As measured, TiO2 (rutile, P42/mnm) has an electron affinity of 3.9 eV (approximate). Calculations on a (110) slab of rutile titania (6.4 Å thick) with r2SCAN+rVV10 yield an E_vac − E_CBM of 5.02 eV.
Measurements on bulk InN (zincblende, F-43m) find a band gap of 0.61 eV (direct). With BLYP, we obtain for the (110) surface of InN in F-43m (10.6 Å film) a computed direct band gap of 0.415 eV.